DFT results

trigonal AgCl$_6$CoRb$_2$ (P$\bar{3}$m1) by PET-OMat-S (machine-learned potential) => frequency of the lowest Γ-point optical mode (negative values denote imaginary frequencies) 28.15 cm⁻¹
Nb3Co8Pt (P3m1), at 9 GPa by r²SCAN => a 4.689 Å, c-axis lattice parameter 7.709 Å, ρ$_{calc}$ 10.70 g/cc, average nearest-neighbor distance ⟨d$_{NN}$⟩ 2.451 Å, shortest Pt nearest-neighbour distance 2.726 Å, largest Pt–ligand distance in the first coordination shell 2.847 Å
tetragonal In$_2$SnZr$_5$ (I4/mmm), at the lattice parameters of Ti$_5$In$_2$Sn by GGA-PBEsol => computed energy gap 0.00 eV
orthorhombic ordered Ta$_{1.5}$Nb$_{1.5}$Pt (Pmm2) by GGA-PBEsol => atomic volume 16.9 Å3/atom
tetragonal AsS$_3$Sc$_4$ (I4/mmm) by r²SCAN => DOS within ~0.2 eV of E$_F$ 0.471 states/eV per atom
Al4CO4 (Cmc21), -1% biaxial strain in the (001) plane by HSE => m$_e$* 0.40 m_e
rhombohedral ordered Sc$_{0.25}$Al$_{0.75}$N (R3m), -0.75% biaxial strain parallel to (11$\bar{2}$0) by r²SCAN => reciprocal of the direction-averaged inverse hole effective mass 1.073 m_e, strain energy E$_s$ 1.745 meV atom⁻¹, average of the two in-plane principal stresses (tension taken as positive) -3.052 GPa
rhombohedral indium antimonide (R$\bar{3}$m) by PET-MAD-S 1.6 (machine-learned potential) => polycrystalline shear modulus in the Voigt-Reuss-Hill approximation 26.16 GPa, modulus of elasticity (Hill average) 66.95 GPa, Poisson's ratio ν$_H$ in the Hill approximation 0.280, speed of sound (longitudinal, polycrystalline) 3.496 km s⁻¹, speed of sound (shear waves, polycrystal) 1.934 km s⁻¹, Debye temperature Θ$_D$ from the average sound velocity 211.0 K; vs experiment: InSb (F-43m): longitudinal speed of sound 3.59 km/s (293 K), transverse speed of sound 1.91 km/s (293 K); InSb (sphalerite, F-43m): Poisson's ratio 0.27; InSb (zincblende, F-43m): shear modulus 24.2 GPa (isotropic polycrystal average), Young's modulus 61.9 GPa (isotropic polycrystal average), Debye temperature 200 K (from elastic constants)
SrNiSb2O6 (R3), on the lattice of SrPdSb2O6 by r²SCAN => reciprocal of the direction-averaged inverse hole effective mass 1.326 m_e, maximum atom-resolved spin moment 1.652 μB
Cd2GeSe4 (Ama2) by r²SCAN => formation energy per atom -0.46 eV atom⁻¹
trigonal CaCsFeH$_6$Rb (P3m1) by HSE (remark: doubtful) => reciprocal of the direction-averaged inverse hole effective mass 8.896 m_e
monoclinic CoGeNi$_3$Si$_3$ (Pm) by PET-OMat-S (machine-learned potential) => formation energy per atom -0.44 eV atom⁻¹
orthorhombic ordered In$_{0.75}$Ga$_{0.25}$As$_{0.5}$Sb$_{0.5}$ (Amm2) by PET-OMat-S (machine-learned potential) (remark: without LO-TO splitting) => highest Γ-point phonon frequency 198 cm⁻¹
tetragonal Al$_4$V$_5$ (I4/mmm), +1% biaxial strain parallel to (110) by r²SCAN => DOS within ~0.2 eV of E$_F$ 0.528 states/eV per atom, strain energy E$_s$ 2.156 meV atom⁻¹, average of the two in-plane principal stresses (tension taken as positive) 2.517 GPa
B4SbAsP2 (Pm), +4.5% shear strain between [010] and [001] by GLLB-SC => m$_e$* 0.32 m_e
Zn2LaAuTe4 (P2/m), at 2 GPa by r²SCAN (remark: doubtful: the cell's symmetry or starting geometry may have kept it from a lower structure) => DOS within ~0.2 eV of E$_F$ 0.174 states/eV per atom
LiCuHgSiS4 (I-4) by GGA-PBEsol => formation energy per atom -0.66 eV atom⁻¹
tetragonal Co$_2$Lu$_3$Zn (P4/mmm) by HSE (remark: doubtful) => atomic volume 20.0 Å3/atom
Co9ZnGa2 (P4/mmm), -3% biaxial strain in the (001) plane by CHGNet 0.3.0 (machine-learned potential) => strain energy E$_s$ 8.700 meV atom⁻¹, average of the two in-plane principal stresses (tension taken as positive) -4.462 GPa
tetragonal Sc$_4$Zn$_5$Zr (P4/mmm) by PET-OMAD-S (machine-learned potential) => polycrystalline shear modulus in the Voigt-Reuss-Hill approximation 40.57 GPa, modulus of elasticity (Hill average) 104.3 GPa, C$_{11}$ 107.5 GPa, C$_{12}$ 65.81 GPa, C$_{13}$ 68.51 GPa, C$_{33}$ 108.1 GPa
tetragonal ordered InP$_{0.5}$Sb$_{0.5}$ (P$\bar{4}$m2), pressure: 6 GPa by r2SCAN+SOC => atomic volume 22.4 Å3/atom
triclinic Ca$_2$LaO$_6$Ru (P$\bar{1}$) by r²SCAN => ρ$_{calc}$ 4.963 g/cc, average nearest-neighbor distance ⟨d$_{NN}$⟩ 2.075 Å, a 5.626 Å, unit-cell edge length b 5.784 Å, c-axis lattice parameter 5.798 Å, avg. NN distance at the Ca site (12 neighbors) 2.919 Å
trigonal ordered HfS$_{1.2}$Te$_{0.8}$ (P3m1), +0.75% biaxial strain parallel to (0001) by r2SCAN+D3(BJ) => strain perpendicular to the (0001) plane -0.415 %
MnAg3 (P4/mmm) by r²SCAN (remark: doubtful: it includes the strain energy of another functional's geometry) => formation energy per atom 0.06 eV atom⁻¹